Computed values

HSE run on rutile (TiO2), V(O)-Mg(Ti) associate, charge -1, spin 1/2, about C1 symmetry, nucleus: Ti with 6 O at 1.91 to 2.03 Å, 3.53 Å from the atom with the most spin, mean of 2 alike (remark: hardly checked against measurements for such a metal; much of the isotropic part may be the PAW potential's error; the orbital term is left out, and may be large) finished: principal ⁴⁷Ti hyperfine value (smallest in size) = -1.73 MHz, principal ⁴⁷Ti hyperfine value (middle in size) = -1.98 MHz, principal ⁴⁷Ti hyperfine value (largest in size) = -2.94 MHz, core-polarization part of the isotropic ⁴⁷Ti hyperfine coupling = 0.99 MHz
HSE run on HfZrO4 (Pc), Ti(Hf)-La(Zr) associate, polar orthorhombic phase, Hf and Zr in alternate (001) planes, charge 0, spin 1/2, about C1 symmetry, nucleus: Ti with 7 O at 1.82 to 2.59 Å, part of the defect, 2.59 Å from the atom with the most spin (remark: transition-metal guests' couplings missed their lab check; a lower, rearranged state exists) finished: principal ⁴⁷Ti hyperfine value (smallest in size) = 1.87 MHz, principal ⁴⁷Ti hyperfine value (middle in size) = 1.89 MHz, principal ⁴⁷Ti hyperfine value (largest in size) = 2.73 MHz, core-polarization part of the isotropic ⁴⁷Ti hyperfine coupling = -1.33 MHz